{"formula": "Zr2MnAl", "sg": "P4/mmm", "xc": "DFT-r2SCAN", "Zr 4d PDOS per atom integrated over occupied states": 3.3, "occupied Zr 4d band centre relative to E_F [eV]": -1.67, "Mn 3d PDOS per atom integrated over occupied states": 5.5, "occupied Mn 3d band centre relative to E_F [eV]": -2.70, "Al 3p PDOS per atom integrated over occupied states": 2.3, "occupied Al 3p band centre relative to E_F [eV]": -2.57}
{"formula": "Zn6AuTi2", "sg": "Cmmm, orthorhombic", "xc": "DFT-r2SCAN", "Ti 3d PDOS per atom integrated over occupied states": 3.2, "occupied Ti 3d band centre relative to E_F [eV]": -1.21, "Au 5d PDOS per atom integrated over occupied states": 9.7, "occupied Au 5d band centre relative to E_F [eV]": -5.38, "Zn 3d PDOS per atom integrated over occupied states": 10, "occupied Zn 3d band centre relative to E_F [eV]": -7.55}
{"formula": "Hf3NiS6", "sg": "R-3, rhombohedral", "xc": "DFT-r2SCAN", "Ni 3d PDOS per atom integrated over occupied states": 8.8, "occupied Ni 3d band centre relative to E_F [eV]": -1.96, "Hf 5d PDOS per atom integrated over occupied states": 2.8, "S 3p PDOS per atom integrated over occupied states": 4.6, "occupied S 3p band centre relative to E_F [eV]": -4.41}
{"formula": "Ga3AuSr2", "sg": "P-6m2, hexagonal", "xc": "DFT-r2SCAN", "Au 5d PDOS per atom integrated over occupied states": 9.7, "occupied Au 5d band centre relative to E_F [eV]": -4.92, "Ga 4s PDOS per atom integrated over occupied states": 1.3, "occupied Ga 4s band centre relative to E_F [eV]": -6.35, "Ga 4p PDOS per atom integrated over occupied states": 2.6, "occupied Ga 4p band centre relative to E_F [eV]": -2.15}
{"formula": "Pt2Pd3Mg", "sg": "P21/m, monoclinic", "xc": "DFT-r2SCAN", "Pd 4d PDOS per atom integrated over occupied states": 9.4, "occupied Pd 4d band centre relative to E_F [eV]": -2.64, "Pt 5d PDOS per atom integrated over occupied states": 9.1, "occupied Pt 5d band centre relative to E_F [eV]": -3.03}
{"formula": "ZnAgPtBa2", "sg": "P21/m, monoclinic", "xc": "DFT-r2SCAN", "Zn 3d PDOS per atom integrated over occupied states": 10, "occupied Zn 3d band centre relative to E_F [eV]": -7.40}
{"formula": "PdNb2S6", "sg": "C2/m, monoclinic", "xc": "r2SCAN+rVV10", "Pd 4d PDOS per atom integrated over occupied states": 8.8, "occupied Pd 4d band centre relative to E_F [eV]": -3.49, "Nb 4d PDOS per atom integrated over occupied states": 3.8, "S 3p PDOS per atom integrated over occupied states": 4.4, "occupied S 3p band centre relative to E_F [eV]": -3.32}
{"formula": "ULa3O6Cl3", "sg": "P63/m, hexagonal", "xc": "DFT-r2SCAN", "U 5f PDOS per atom integrated over occupied states": 2.4, "barycentre of the filled part of the U 5f band referenced to the valence band edge E_v [eV]": -2.22, "O 2p PDOS per atom integrated over occupied states": 4.6, "barycentre of the filled part of the O 2p band referenced to the valence band edge E_v [eV]": -2.45, "Cl 3p PDOS per atom integrated over occupied states": 5.4, "barycentre of the filled part of the Cl 3p band referenced to the valence band edge E_v [eV]": -2.24}
{"formula": "YLaS3", "sg": "Pnma, orthorhombic", "xc": "r2SCAN+rVV10", "La 5d PDOS per atom integrated over occupied states": 1.7, "La 4f PDOS per atom integrated over occupied states": 0.2, "barycentre of the filled part of the La 4f band referenced to the valence band edge E_v [eV]": -1.34, "Y 4d PDOS per atom integrated over occupied states": 1.8, "S 3p PDOS per atom integrated over occupied states": 4.8, "barycentre of the filled part of the S 3p band referenced to the valence band edge E_v [eV]": -1.76}
{"formula": "Ga5Ag4Mg2", "sg": "Immm, orthorhombic", "xc": "DFT-r2SCAN", "Ag 4d PDOS per atom integrated over occupied states": 9.8, "occupied Ag 4d band centre relative to E_F [eV]": -5.61, "Ga 4s PDOS per atom integrated over occupied states": 1.3, "occupied Ga 4s band centre relative to E_F [eV]": -6.45, "Ga 4p PDOS per atom integrated over occupied states": 2.5, "occupied Ga 4p band centre relative to E_F [eV]": -3.56}
{"formula": "Co2Y3Ge4", "sg": "C2/m, monoclinic", "xc": "DFT-r2SCAN", "Ge 4p PDOS per atom integrated over occupied states": 3.1, "occupied Ge 4p band centre relative to E_F [eV]": -2.92}
{"formula": "Cu3Sn4", "sg": "C2/m", "xc": "DFT-r2SCAN", "Cu 3d PDOS per atom integrated over occupied states": 9.7, "occupied Cu 3d band centre relative to E_F [eV]": -3.64, "Sn 5s PDOS per atom integrated over occupied states": 1.6, "occupied Sn 5s band centre relative to E_F [eV]": -7.16, "Sn 5p PDOS per atom integrated over occupied states": 2.7, "occupied Sn 5p band centre relative to E_F [eV]": -3.57}
{"formula": "Mg6Co16Si7", "sg": "Fm-3m", "xc": "DFT-r2SCAN", "Co 3d PDOS per atom integrated over occupied states": 8.0, "occupied Co 3d band centre relative to E_F [eV]": -1.93, "Si 3p PDOS per atom integrated over occupied states": 3.4, "occupied Si 3p band centre relative to E_F [eV]": -4.30}
{"formula": "Zn5AgPd6", "sg": "Immm, orthorhombic", "xc": "DFT-r2SCAN", "Pd 4d PDOS per atom integrated over occupied states": 9.6, "occupied Pd 4d band centre relative to E_F [eV]": -3.08, "Ag 4d PDOS per atom integrated over occupied states": 9.8, "occupied Ag 4d band centre relative to E_F [eV]": -4.80, "Zn 3d PDOS per atom integrated over occupied states": 10, "occupied Zn 3d band centre relative to E_F [eV]": -7.38}
{"formula": "Ga2Pd8Si", "sg": "C2/m, monoclinic", "xc": "DFT-r2SCAN", "Pd 4d PDOS per atom integrated over occupied states": 9.3, "occupied Pd 4d band centre relative to E_F [eV]": -2.91, "Ga 4s PDOS per atom integrated over occupied states": 1.2, "occupied Ga 4s band centre relative to E_F [eV]": -7.03, "Ga 4p PDOS per atom integrated over occupied states": 2.0, "occupied Ga 4p band centre relative to E_F [eV]": -3.77}
{"formula": "La11Ca", "sg": "P6/mmm, hexagonal", "xc": "DFT-r2SCAN", "La 5d PDOS per atom integrated over occupied states": 2.3, "occupied La 5d band centre relative to E_F [eV]": -0.83, "La 4f PDOS per atom integrated over occupied states": 0.1, "occupied La 4f band centre relative to E_F [eV]": -0.53}
{"formula": "ordered CuIn0.5Ga0.5TeSe", "sg": "C2, monoclinic", "xc": "r2SCAN+rVV10", "Se 4p PDOS per atom integrated over occupied states": 4.6, "barycentre of the filled part of the Se 4p band referenced to the valence band edge E_v [eV]": -3.85}
{"formula": "SnAg4Pd", "sg": "C2/m, monoclinic", "xc": "DFT-r2SCAN", "Sn 5p PDOS per atom integrated over occupied states": 3.1, "occupied Sn 5p band centre relative to E_F [eV]": -3.57}
{"formula": "Al2Ta2Ti", "sg": "P4/mbm, tetragonal", "xc": "DFT-r2SCAN", "Ti 3d PDOS per atom integrated over occupied states": 2.8, "occupied Ti 3d band centre relative to E_F [eV]": -1.09, "Ta 5d PDOS per atom integrated over occupied states": 4.2, "occupied Ta 5d band centre relative to E_F [eV]": -1.68, "Al 3p PDOS per atom integrated over occupied states": 2.4, "occupied Al 3p band centre relative to E_F [eV]": -2.71}
{"formula": "C32H26CoF6N4O6", "sg": "P-1", "xc": "r2SCAN+rVV10", "N 2p PDOS per atom integrated over occupied states": 3.2, "barycentre of the filled part of the N 2p band referenced to the valence band edge E_v [eV]": -6.23, "H 1s PDOS per atom integrated over occupied states": 0.6, "barycentre of the filled part of the H 1s band referenced to the valence band edge E_v [eV]": -7.37, "Co 3d PDOS per atom integrated over occupied states": 7.2, "barycentre of the filled part of the Co 3d band referenced to the valence band edge E_v [eV]": -1.82}
{"formula": "PtPdBiO6", "sg": "P-31c, trigonal", "xc": "DFT-r2SCAN", "Bi 6s PDOS per atom integrated over occupied states": 1.6, "occupied Bi 6s band centre relative to E_F [eV]": -8.90, "Bi 6p PDOS per atom integrated over occupied states": 1.2, "occupied Bi 6p band centre relative to E_F [eV]": -4.81, "Pd 4d PDOS per atom integrated over occupied states": 7.8, "occupied Pd 4d band centre relative to E_F [eV]": -4.23}
{"formula": "Y2Pd4Al5", "sg": "Fmmm", "xc": "DFT-r2SCAN", "Y 4d PDOS per atom integrated over occupied states": 2.0, "occupied Y 4d band centre relative to E_F [eV]": -2.21, "Pd 4d PDOS per atom integrated over occupied states": 9.3, "occupied Pd 4d band centre relative to E_F [eV]": -3.75, "Al 3p PDOS per atom integrated over occupied states": 2.3, "occupied Al 3p band centre relative to E_F [eV]": -3.24}
{"formula": "Y6MnS8", "sg": "Fm-3m", "xc": "DFT-r2SCAN", "Y 4d PDOS per atom integrated over occupied states": 2.1, "Mn 3d PDOS per atom integrated over occupied states": 5.3, "occupied Mn 3d band centre relative to E_F [eV]": -4.30, "S 3p PDOS per atom integrated over occupied states": 4.7, "occupied S 3p band centre relative to E_F [eV]": -4.99}
{"formula": "Ga3AuPd2Mg3", "sg": "P-62m, hexagonal", "xc": "DFT-r2SCAN", "Ga 4p PDOS per atom integrated over occupied states": 2.6, "occupied Ga 4p band centre relative to E_F [eV]": -3.29}